We ran r2SCAN+rVV10 on GeH4 adsorbed on Si0.5Ge0.5(100)-2×1 surface with one chlorine atom bonded to each end of every dimer (slab cell with a surface area of 1.22 nm²) (remark: one random arrangement of the alloy) and found that its shortest distance from the molecule's Ge to the surface's Cl is 3.67 Å.